Calculated properties

MgTi₃Ni₂B₄ (Pmmm, #47)
functional: r2SCAN meta-GGA
ρ: 5.16 g/cm3
decomposition energy (negative if stable): 55 meV per atom
cohesion energy: 5.74 eV atom⁻¹
D(EF): 0.49 per eV per atom